Simulation summary

[WC] GeO8Si2Zn2 (space group C2/m): computed largest spacing between adjacent energy levels near the Fermi level = 2.739 eV, computed occupied-unoccupied gap = 2.739 eV
[HSE06] wurtzite silicon carbide, point defect Se_C, 1/36 substitution (remark: doubtful: the moment doesn't fit the electron count, so bands are partly filled on this k-mesh): computed largest spacing between adjacent energy levels near the Fermi level = 2.563 eV, computed occupied-unoccupied gap = 0.000 eV, total spin moment per cell = 1 μB, largest local spin magnetic moment μ_spin = 0.048 μB; vs experimental value: undoped SiC (2H, P63mc): band gap 3.2 eV